DFT results

Compound; Case; Method; Remark; Adsorption energy before reaction (negative if bound) [eV]; Reaction energy (from the separated reactants to the separated products) [eV]; Reaction energy (from the separated reactants to the adsorbed products, before desorption) [eV]; Desorption energy of the gaseous product [eV]
hydroxylated (101) surface of α-cristobalite SiO2, 4.9 OH nm⁻², all single silanols; "reaction O-AlMe(OiPr)* + O → O-Al(OiPr)(CH2)* + OH (hydrogen abstraction by a radical; following O-H* + AlMe2(OiPr) → O-AlMe(OiPr)* + CH4; the grafted Al is bonded to one O and one OH of the surface), surface cell area 1.63 nm²"; ωB97M-V//r²SCAN+rVV10; not checked against measurements; -0.02; -0.02; -0.18; 0.16
mono-Cl-terminated Si(100)-(2×1) (one Cl bonded to each dimer atom); etch step (*Si)2(*SiCl)Si• + C2F6(g) → (*Si)2(*SiCl)SiF + CF3(CF2)(g) (the dangling bond taking F from C2F6), surface unit cell of 1.18 nm²; HSE06-D3(BJ)//r²SCAN+rVV10 with a CCSD(T) cluster correction; not checked against measurements; -0.17; -0.34; -0.55; 0.21